First-principles data

cubic ThTc₃C in Pm3̄m, no. 221, (310)-oriented surface
functional: r²SCAN+rVV10
E_surf: 2.49 J/m^2

monoclinic HfO2 in P21/c
functional: Meep, on r²SCAN with the gap of HSE06
flat-lens zone efficiency η under 365 nm illumination: 66 %